bare Cu(111), reaction Ru(EtCp)2 → C14H17Ru* + H* (by C-H scission; Ru(EtCp)2 = bis(ethylcyclopentadienyl)ruthenium) at a full inhibitor layer of trichloro(propyl)silane (bound by Si(nPr)Cl3 → SiC3H7Cl2* + Cl*; 2.0 per nm²), 1.48 nm² cell | r2SCAN+rVV10 (remark: an unconfirmed saddle; the inhibitors move aside, over an unknown barrier) | Bader charge of the reacting Cu atom at the transition state 0.17 e | Bader charge of the reacting C atom at the transition state -0.17 e | Bader charge of the reacting H atom at the transition state -0.14 e